{"compound": "skippenite (Bi2Se2Te)", "system": "Cd_Bi, sublattice concentration 1/14", "method": "N12", "remark": "doubtful: it includes the strain energy of another functional's geometry", "energy of substitution [eV]": 0.64}
{"compound": "BaSrPd2P2", "space_group": "P-3m1, #164", "system": "Se_P, sublattice concentration 1/8", "method": "MACE-MPA-0 (machine-learned potential)", "energy of substitution [eV]": -0.99}
{"compound": "ordered In0.4Ga0.6N", "space_group": "I-4m2, #119", "system": "O_N (site 2 of 3), sublattice concentration 1/25", "method": "LDA", "remark": "doubtful: it includes the strain energy of another functional's geometry", "energy of substitution [eV]": -1.53}
{"compound": "In2PbCl2Br2", "space_group": "P-1, #2", "system": "Ga_Pb, sublattice concentration 1/5", "method": "rVV10", "energy of substitution [eV]": 0.94}
{"compound": "Ca2Pd9Bi", "space_group": "P4/mmm, #123", "system": "Pt_Pd (site 1 of 4), sublattice concentration 1/18", "method": "WC", "remark": "doubtful: it includes the strain energy of another functional's geometry", "energy of substitution [eV]": 0.26}
{"compound": "RuPt12Pd3", "space_group": "P4/mmm, #123", "system": "Co_Pt (site 3 of 5), sublattice concentration 1/24", "method": "PBEsol", "energy of substitution [eV]": 0.10}
{"compound": "Ni6SiSb", "space_group": "P4/mmm, #123", "system": "Bi_Si, sublattice concentration 1/4", "method": "optB86b-vdW", "remark": "doubtful: it includes the strain energy of another functional's geometry", "energy of substitution [eV]": 2.72}
{"compound": "Ti3Te", "space_group": "P1, #1", "system": "Cl_Te, sublattice concentration 1/8", "method": "r2SCAN+SOC", "remark": "doubtful: it includes the strain energy of another functional's geometry", "energy of substitution [eV]": 0.72}
{"compound": "Zr3V2C5", "space_group": "R-3m, #166", "system": "Ti_Zr (site 2 of 2), sublattice concentration 1/12", "method": "MACE-MPA-0 (machine-learned potential)", "energy of substitution [eV]": -0.02}
{"compound": "Sr2AgGeSi2", "space_group": "Fmmm", "system": "Ga substituting for Si, 1 in 8", "method": "vdW-DF3-opt1", "remark": "doubtful: it includes the strain energy of another functional's geometry", "energy of substitution [eV]": 0.08}
{"compound": "YInO3 (yttrium indium oxide)", "space_group": "P63cm, #185", "system": "Pt_In, sublattice concentration 1/6", "method": "MS0", "remark": "doubtful: it includes the strain energy of another functional's geometry", "energy of substitution [eV]": 4.39}
{"compound": "RhCo4Al5", "space_group": "P4/mmm, #123", "system": "Cu_Rh, sublattice concentration 1/4", "method": "r²SCAN", "energy of substitution [eV]": 1.91}
{"compound": "Ti3AlC", "space_group": "Pm-3m, #221", "system": "Zn_Al, sublattice concentration 1/8", "method": "HSE06", "energy of substitution [eV]": 0.44}
{"compound": "Ta4NbMo2C7", "space_group": "Cm", "system": "Cr substituting for Mo (site 1 of 2), 1 in 6", "method": "MACE-MPA-0 (machine-learned potential)", "energy of substitution [eV]": -0.02}
{"compound": "W3SnS4Se4", "space_group": "Pm, #6", "system": "P_S (site 1 of 4), sublattice concentration 1/8", "method": "PET-OMAD-S (machine-learned potential)", "remark": "doubtful: it includes the strain energy of another functional's geometry", "energy of substitution [eV]": 1.33}
{"compound": "cubic BAs", "space_group": "F-43m", "system": "P substituting for B, 1 in 27", "method": "r2SCAN+rVV10", "remark": "doubtful", "energy of substitution [eV]": 3.58}
{"compound": "TiV5Sb2", "space_group": "P-4m2, #115", "system": "Bi_Sb, sublattice concentration 1/8", "method": "HSE06", "remark": "doubtful: it includes the strain energy of another functional's geometry", "energy of substitution [eV]": 1.43}
{"compound": "In2SnTe", "space_group": "I-42d, #122", "system": "Bi_Sn, sublattice concentration 1/8", "method": "r²SCAN", "remark": "doubtful", "energy of substitution [eV]": 0.07}
{"compound": "ordered Hf2Se0.5S0.5", "space_group": "P-6m2, #187", "system": "Zr_Hf (3-fold site), sublattice concentration 1/16", "method": "SevenNet-l3i5 (machine-learned potential)", "energy of substitution [eV]": -0.11}
{"compound": "Ga2SiS", "space_group": "I-42d", "system": "In substituting for Ga, 1 in 20", "method": "vdW-DF2", "remark": "doubtful: it includes the strain energy of another functional's geometry", "energy of substitution [eV]": 0.37}
{"compound": "LaRh6Si3Sb", "space_group": "P-6m2, #187", "system": "Al_Si, sublattice concentration 1/9", "method": "r²SCAN", "energy of substitution [eV]": 0.15}
{"compound": "Sc3PtNi2", "space_group": "P4/mmm, #123", "system": "Lu_Sc (8-fold site), sublattice concentration 1/12", "method": "PBEsol", "energy of substitution [eV]": 0.14}
{"compound": "AgZn2InTe4", "space_group": "I-42m, #121", "system": "Pb_In, sublattice concentration 1/4", "method": "r²SCAN", "energy of substitution [eV]": 1.13}
{"compound": "La5Ag2Sn", "space_group": "I4/mcm", "system": "Lu substituting for La (12-fold site), 1 in 20", "method": "HSE06", "energy of substitution [eV]": 0.11}
{"compound": "Nb6SnS8", "space_group": "P-3, #147", "system": "Se_S (4-fold site), sublattice concentration 1/24", "method": "r²SCAN", "energy of substitution [eV]": 0.48}
{"compound": "VPd3Te8", "space_group": "C2/m, #12", "system": "Br_Te (site 1 of 3), sublattice concentration 1/24", "method": "PBEsol", "remark": "not the ground state", "energy of substitution [eV]": -0.41}
{"compound": "Sb2STe2", "space_group": "R-3m, #166", "system": "Ge_Sb, sublattice concentration 1/14", "method": "HSE06+D3(BJ)", "remark": "doubtful: it includes the strain energy of another functional's geometry", "energy of substitution [eV]": 0.49}
{"compound": "Zr2TaSe6", "space_group": "P-1", "system": "Br substituting for Se (next to 2 Ta and 1 Zr), 1 in 24", "method": "SOGGA11", "remark": "doubtful: it includes the strain energy of another functional's geometry", "energy of substitution [eV]": 0.09}
{"compound": "GeSi2", "space_group": "P63/mmc, #194", "system": "Ga_Ge, sublattice concentration 1/12", "method": "rev-vdW-DF2", "remark": "doubtful: it includes the strain energy of another functional's geometry", "energy of substitution [eV]": 0.09}
{"compound": "ScInGaN3", "space_group": "C2/m", "system": "Sn substituting for Ga (site 1 of 2), 1 in 4", "method": "WC", "remark": "doubtful: it includes the strain energy of another functional's geometry", "energy of substitution [eV]": 1.67}
{"compound": "rhombohedral beta-CuCNS", "system": "Te_N, sublattice concentration 1/13", "method": "r²SCAN", "energy of substitution [eV]": 3.90}
{"compound": "Y2V2O7", "space_group": "C2/m, #12", "system": "N_O (site 3 of 3), sublattice concentration 1/21", "method": "PBEsol", "energy of substitution [eV]": 3.06}